Simulation summary

* Al₂CS(11-20) slab (R3m, No. 160), film thickness 6.9 Å: HSE06@PBE electron affinity 3.39 eV